Calculated properties

compound & symmetry & functional & density [g/cm³] & energy above competing phases [meV/atom] & cohesive energy [eV/atom] \\
\hline
rhombohedral BeAl2SeS3 & #166 & DFT (PBE) & 3.24 & 48 & 4.17 \\